Formula	Case	Theory	Remark	Result
monoclinic ZrO2	Zr-site Mo, net spin moment: 0 μB for charge +2, 1 μB for charge +1	HSE06	such values missed their lab check	emission width at 0 K (electron capture at charge +2) 0.57 eV
amorphous In-Ga-Zn oxide (In:Ga:Zn = 3:1:2)	O atom (bonded to 1 In, 1 Ga and 2 Zn at 1.87 to 2.32 Å), defect-free, quenched sample 5	r2SCAN with semicore states	such values missed their lab check; a learned potential made the glass; the sign means little, as η is near 1	quadrupole coupling C_Q of ¹⁷O 2.19 MHz